First-principles data

Within PBEsol, a hydrogen atom occupying an oxygen lattice site (H(O)) in alpha-gallium oxide (substitution level 1/24) is found to have a substitution energy E_sub of 5.28 eV.

Within r²SCAN, a strontium atom occupying a calcium lattice site (Sr(Ca)) in AlGa2InIrCa in Pmma, #51 (substitution level 1/4) is found to have a substitution energy E_sub of 0.15 eV.

An indium atom occupying a zinc lattice site (In(Zn)) in zinc nickel selenide (ZnNi2Se4) in I41/amd, #141 (substitution level 1/4) was studied in OFR2 (remark: doubtful: it includes the strain energy of another functional's geometry), where its substitution energy E_sub equals 0.31 eV.

Within PBEsol, In substituting for Ti in Sr2HfTiO6 in C2/m (1 in 4) is found to have a substitution energy E_sub of 7.22 eV.

A tungsten atom occupying a vanadium lattice site (W(V)) in intermetallic Nb6VPd in I4/mmm, #139 (substitution level 1/4) was studied in r²SCAN, where its substitution energy E_sub equals -0.12 eV.

A scandium atom occupying a tantalum lattice site (Sc(Ta)) in GaTa2C MAX phase (substitution level 1/16) was studied in HSE06, where its substitution energy E_sub equals -0.68 eV.

Al substituting for Ga (10-fold site) in BaZn2Ga6 in P4/mmm (1 in 24) was studied in HSE06, where its substitution energy E_sub equals -0.07 eV.

Within HSE06, Be substituting for Zn in wurtzite ZnSe in P63mc (1 in 24) (remark: doubtful: it includes the strain energy of another functional's geometry) is found to have a substitution energy E_sub of 0.06 eV.